Ti2CaSrO6 (Cmcm) by r2SCAN (remark: has imaginary modes) → frequency of the most unstable phonon mode -112 cm^-1, max. phonon frequency 826 cm^-1
CaC4O4 (I41/amd), conduction-band electrons by r2SCAN with spin–orbit coupling → Seebeck coefficient at 600 K and a carrier concentration of 1e+18 cm⁻³ -760 μV K⁻¹, Seebeck coefficient at 600 K and a carrier concentration of 1e+19 cm⁻³ -562 μV K⁻¹, Seebeck coefficient at 600 K and a carrier concentration of 1e+20 cm⁻³ -364 μV K⁻¹, Seebeck coefficient at 600 K and a carrier concentration of 1e+21 cm⁻³ -175 μV K⁻¹
ordered Hf0.25Ti0.75N (Pm-3m), T = 600 K by r2SCAN → 100 × F_cubic/F_harmonic at classical thermal displacements 16, percentage contribution of four-phonon processes to the scattering of heat-carrying phonons 17, percentage of κ_lat carried by phonon coherences 3
Be2PN3 (Cmc21), T = 300 K by r2SCAN → 100 × F_cubic/F_harmonic at classical thermal displacements 11, percentage contribution of four-phonon processes to the scattering of heat-carrying phonons 3, percentage of κ_lat carried by phonon coherences 0.00